HSE06 hybrid DFT run on Ba4LaO5 in I4, (100) facet, 12.8 Å slab (remark: doubtful: it includes the strain energy of another functional's geometry) finished: surface energy σ = 0.42 J/m^2
DFT-LDA run on InAl2As2Sb in I-4m2, (100) facet, 10.6 Å slab (remark: doubtful: it includes the strain energy of another functional's geometry) finished: surface energy σ = 0.74 J/m^2
MACE-MPA-0 (machine-learned potential) run on SrCa2Au3 in P4/mmm, (101) facet, 6.9 Å slab finished: surface energy σ = 0.61 J/m^2
DFT (PBEsol) run on SrCuSF in P4/nmm, (100) facet, 13.6 Å slab finished: surface energy σ = 0.66 J/m^2
SevenNet-0 (machine-learned potential) run on Ga3Al2P3Sb2 in Imm2, (100) facet, 4.0 Å slab finished: surface energy σ = 0.44 J/m^2
r2SCAN+SOC run on Ag2Cu3 in R-3m, (0001) facet, 10.7 Å slab (remark: doubtful: it includes the strain energy of another functional's geometry) finished: surface energy σ = 0.84 J/m^2
r2SCAN meta-GGA run on Rb3AuI2 in I4/mmm, (100) facet, 7.6 Å slab finished: surface energy σ = 0.20 J/m^2
PET-OMat-S (machine-learned potential) run on Cu2Al in I41/amd, (001) facet, 11.1 Å slab finished: surface energy σ = 1.43 J/m^2
HSE06 hybrid DFT run on ZrTiAs in I4/mmm, (100) surface, 5.6 Å film (remark: doubtful: it includes the strain energy of another functional's geometry) finished: surface energy σ = 2.07 J/m^2
r2SCAN meta-GGA run on BaPdO3 in C2/m, (010) facet, 5.6 Å slab finished: surface energy σ = 0.77 J/m^2
DFT (PBEsol) run on NiWO4 (nickel tungstate) in P21/c, (001) facet, 10.0 Å slab finished: surface energy σ = 0.99 J/m^2
r2SCAN+D3(BJ) run on CrB-type YGe in Cmcm, (110) facet, 11.8 Å slab finished: surface energy σ = 1.85 J/m^2